First-principles data

Compound; Symmetry; System; Theory; Remark; Work function φ [eV]
(112̄0)-oriented PtSbSe surface; P3m1; 11.7-Å-thick slab; r2SCAN; -; 5.05
Nb2RuSi2; P4/mbm; (100) surface, 12.1 Å film; r2SCAN; -; 4.34
(101̄0)-oriented Y₃PtAu₂In₃ surface; P6̄2m; 19.9-Å-thick slab; LDA; -; 3.73
CaMg2Cu4; I4/mmm; (100) surface, 13.1 Å film; PBEsol; -; 4.05
(010)-oriented ZrTiTe₃ surface; P2₁/m; 9.5-Å-thick slab; HSE06; -; 4.55
Ti3MoCo2; P4/mmm; (101) surface, 11.4 Å film; r²SCAN+rVV10; -; 4.23
Ge₄C; -; (112̄0) slab, slab thickness ca. 7 Å, Miller indices {110} referred to the underlying cubic lattice; GAM; -; 4.42
Mg₆Ir₂Rh; -; (0001) slab, slab thickness of about 8 Å, indexed in the ordered cell, Mg atoms nearest the surface replaced with Ag; r2SCAN; -; 4.15
(001)-oriented ScPdIn₂ surface; Cmcm; 7.3-Å-thick slab; PBEsol; doubtful: the differences between the cells may be largely numerical noise or rounding; 4.03
(0001)-oriented Co₄Ni₃ surface; P6₃/m; 4.0-Å-thick slab; PBEsol; -; 5.13
(0001)-oriented VIr₃ surface; P6₃/mmc; 8.6-Å-thick slab; MS-B86bl; -; 5.38
SrAuIn; Pnma; (100) surface, 7.7 Å film; HSE12s; -; 3.62
Mg6InGa5; C2/m; (010) surface, 6.4 Å film; r2SCAN; -; 3.84
(101̄0)-oriented MnGe surface; P6/mmm; 15.9-Å-thick slab; optB86b-vdW; -; 4.53
(110)-oriented Ta₅Ru surface; C2/m; 9.2-Å-thick slab; r²SCAN+rVV10; -; 3.88
(112̄0)-oriented SrMgZn surface; P6̄m2; 4.8-Å-thick slab; r2SCAN; -; 2.98
ScIrO4; P21/c; (001) surface, 10.5 Å film; WC; -; 5.66
(001)-oriented TaW₂Mo₈ surface; C2/m; 17.8-Å-thick slab; r²SCAN+SOC; -; 4.02
Zr₆AlAs₂; -; (101̄0) slab, slab thickness of about 13 Å, indexed in the ordered cell, Zr atoms nearest the surface replaced with Hf; HISS; -; 3.49
MnFe2Ni; P3m1; (11-20) surface, 4.9 Å film; r²SCAN+rVV10; -; 4.07
AgP2VS6; -; neutral P-on-S antisite (site 2 of 3) in a sheet, 20-atom cell; PBEsol; not the ground state; 5.48
(112̄0)-oriented TaMo₂C surface; P6₃/mmc; 7.5-Å-thick slab; r2SCAN; -; 3.88
(0001)-oriented Ti₃AsSe₃ surface; P6₃/m; 8.8-Å-thick slab; r2SCAN; -; 4.53
(100)-oriented YPdAs surface; Pnma; 10.4-Å-thick slab; TASK; -; 0.97
(110)-oriented Ti₂MnIn surface; P4/mmm; 4.3-Å-thick slab; PBEsol; -; 4.38
PdPtGe; P63mc; (10-10) surface, 10.6 Å film; PBEsol; -; 4.84
Hf₂ZrSe₆; -; neutral Se vacancy (V_{Se}) (next to 2 Hf and 1 Zr) in a sheet, 27 atoms/cell; PBEsol; -; 4.89
HfNb2CN2; I4mm; (100) surface, 9.4 Å film; PBEsol; -; 3.63
CuZnBi; F-43m; (110) surface, 10.9 Å film; r2SCAN; -; 4.36
(110)-oriented AuAgCuIn₃ surface; C2/m; 4.7-Å-thick slab; GAM; -; 4.09
(100)-oriented TiNbO₄ surface; Pmma; 7.8-Å-thick slab; N12; -; 3.86
(112̄0)-oriented LiYbPb surface; P6̄m2; 7.3-Å-thick slab; HSE06; -; 3.64